First-principles data

DFT-r2SCAN gives CdO [Fm-3m] (+1.5% uniaxial strain along [001]) a wavenumber of the lowest-lying optical phonon at the Brillouin zone centre (negative if imaginary) of 227.7 1/cm.
DFT-r2SCAN predicts that EuRu2SiP [I4mm] has a magnetic moment of 1.35 μ_B/atom.
DFT-PBEsol predicts that LiScSn2O6 [R3] has a ρ of 5.558 g/cm^3, a mean distance to the closest neighbouring atom of 2.045 Å, an a of 5.312 Å, a cell parameter along the c axis of 14.13 Å and an average of the 6 shortest interatomic distances from the Sn site of 2.085 Å.
DFT-r2SCAN gives LaCdPSe [R-3m] (lattice fixed to that of LaCdPS) a K0 of 73 GPa.
rev-vdW-DF2 predicts that GeAs4STe6 [P-3m1] has a harmonic mean of the directional hole effective masses of 0.150 m_e.
PET-OMat-S (machine-learned potential) predicts that BeCu2SnSe4 [Ama2] has a Hill shear modulus of 19.01 GPa, a VRH Young's modulus of 51.10 GPa, a max. Γ phonon freq. (computed cell) of 507.8 1/cm, a total energy with respect to the I-4-ordered phase of 59.34 meV/atom, a νH of 0.344 and a polycrystalline P-wave velocity of 3.873 km s⁻¹.
DFT-r2SCAN gives Au5Cd4 [I4/mmm] (lattice fixed to that of Au5Ag4) a density of states N(E) averaged over approximately EF ± 0.2 eV of 0.274 states/eV per atom.
DFT-PBEsol predicts that Mo3Fe [Pm-3n] (lattice fixed to that of V3Fe) (remark: doubtful) has a density of states N(E) averaged over approximately EF ± 0.2 eV of 1.257 states/eV per atom.
SevenNet-l3i5 (machine-learned potential) gives Ti5W4Al [P4/mmm] a K0 of 171 GPa.
DFT-r2SCAN gives Sn5S2SeTe2 [C2/m] a volume per atom of 28.1 Å³/atom.
TASK predicts that Mg2GdNi9 [R-3m] (remark: doubtful: the run may have ended in a false, metastable or unconverged electronic or spin state) has a magnetic moment of 0.86 μ_B/atom.
BEEF-vdW predicts that LiSmPd2P2 [P-3m1] (-2.4% axial strain in the [1-100] direction) has a density of states N(E) averaged over approximately EF ± 0.2 eV of 1.442 states/eV per atom, a spin polarization near EF of 66.16 % and a largest on-site spin moment of 5.366 Bohr magnetons.